Calculated properties

GGA-PBEsol run on NaLiV2Se3S in C2/m finished: formation energy = -1.00 eV/atom
r2SCAN+rVV10 run on CoNi4 in I4/m, (110)-oriented surface, d_slab = 3.9 Å finished: work function = 4.30 eV
r2SCAN meta-GGA run on TaCo2B4 in Immm finished: volume = 8.3 Å³/atom
SOGGA run on Mg2Cd2Zn4Te5Se3 in Pm (remark: doubtful: it includes the strain energy of another functional's geometry) finished: energy of mixing from MgCdZn2Te4 and MgCdZn2Se4 in the R3m structure = 9.607 meV/atom